Computed values

1. lead iodide (PbI2) (Pnma): r²SCAN+rVV10 calculated density 5.90 g/cc, E_hull (compound itself excluded from the hull) 20 meV per atom, cohesive energy (E_coh) 2.72 eV/atom; vs experiment: PbI2 (2H, P-3m1): density = 6.16 g/cm³; PbI2 (P-3m1): cohesive energy = 1.97 eV per atom
2. potassium scandium telluride (KScTe2) (R-3m): DD-r²SCANH with spin-orbit coupling offset of the lowest direct gap above the band gap computed with DD-r²SCANH 0.56 eV
3. Be2Th3Si2O4 (I4/mmm): r²SCAN shear modulus of elasticity 76.2 GPa, Young's modulus of elasticity 192 GPa
4. Lu3C4I2 (C2/m): r²SCAN+rVV10 net spin moment 0.00 μB per atom
5. Na2ThSb2 (P-3m1): HSE computed band gap 1.25 eV
6. molybdenum nickel phosphide (MoNiP8) (P-31c): r²SCAN ⟨σ_abs⟩/V over the 400–700 nm band for a small sphere in H₂O 9.5 μm² per μm³
7. iridium gallium germanide (IrGaGe) (Cm): linear response in PBEsol electron-phonon coupling constant λ 0.57
8. strontium calcium germanide (Sr3Ca2Ge3) (I4cm): r²SCAN volume per atom 30.6 A^3/atom
9. gallium niobium sulfide (Ga2NbS2) (R3m), wavelength: 633, thickness: 10: r²SCAN lowest of the three principal plasma energies 2.24 eV, reflectivity R(λ = 633 nm) 55 %, plasmonic quality factor −ε_1/ε_2 at 633 nm 0.00, CIE 1976 lightness (L*) 80, a* value 0.00, b* value 7
10. CaAg2O4 (I41/a): HSE computed band gap 2.59 eV
11. lutetium manganese boride (LuMn2B6) (Immm): a learned potential, at 300 K with vibrations, on a structure that the potential relaxed and DFT didn't volume at room temperature from a machine-learned potential including vibrational effects 8.91 A^3/atom
12. Ba-Cd-In-Pb compound BaCdIn2Pb (I4mm): r²SCAN formation energy from the elements -0.44 eV/atom